First-principles data

PET-OMat-S (machine-learned potential) gives Nb3WS5Te3 [#8] (remark: doubtful: it includes the strain energy of another functional's geometry) a ΔE_mix vs. Cm W4S5Te3 and Cm Nb4S5Te3 of -0.486 meV atom⁻¹.